Calculated properties

Calculations on vanadium sulfide (VS) (Fm-3m, No. 225) with optPBE-vdW (remark: not the ground state; doubtful: it includes the strain energy of another functional's geometry) yield a relative total energy (Pnma phase taken as zero) of 313.1 meV/atom. Calculations on tantalum cobalt silicide (TaCoSi) (F-43m, No. 216) with TPSS (remark: doubtful: it includes the strain energy of another functional's geometry) yield a relative total energy (Pnma phase taken as zero) of 155.0 meV/atom. With WC, we obtain for BaAu (Pm-3m) (remark: doubtful: it includes the strain energy of another functional's geometry) a relative total energy (Pnma phase taken as zero) of 33.73 meV/atom. With vdW-DF-C09, we obtain for the Ta-Co compound TaCo (Immm, No. 71) (remark: doubtful: it includes the strain energy of another functional's geometry) a relative total energy (Pnma phase taken as zero) of 54.77 meV/atom. With RPA@r²SCAN, we obtain for F2O (Fm-3m, No. 225) a relative total energy (Pnma phase taken as zero) of 1391 meV/atom. With LAK, we obtain for zirconium germanide (ZrGe) (P63/mmc, No. 194) (optimized from the NiAs prototype) (remark: doubtful: it includes the strain energy of another functional's geometry) a relative total energy (Pnma phase taken as zero) of 225.1 meV/atom. Calculations on the Sc-Pd-Ga compound ScPdGa (P-6m2, No. 187) with WC (remark: doubtful: it includes the strain energy of another functional's geometry) yield a relative total energy (Pnma phase taken as zero) of 44.68 meV/atom. With WC, we obtain for cesium lead iodide (CsPbI3) (Cmcm, No. 63) (remark: doubtful: it includes the strain energy of another functional's geometry) a relative total energy (Pnma phase taken as zero) of 12.94 meV/atom. With AM05, we obtain for nickel germanide (Ni2Ge) (P-62m, No. 189) (remark: doubtful: it includes the strain energy of another functional's geometry) a relative total energy (Pnma phase taken as zero) of 9.54 meV/atom. Calculations on PtPdSi (P4/nmm) with LAK (remark: doubtful: it includes the strain energy of another functional's geometry) yield a relative total energy (Pnma phase taken as zero) of 82.41 meV/atom. With rSCAN, we obtain for BiFS (P63mc, No. 186) (remark: doubtful: it includes the strain energy of another functional's geometry) a relative total energy (Pnma phase taken as zero) of 47.17 meV/atom. With HSE06, we obtain for titanium palladium germanide (TiPdGe) (P-6m2, No. 187) (remark: doubtful: it includes the strain energy of another functional's geometry) a relative total energy (Pnma phase taken as zero) of 74.85 meV/atom.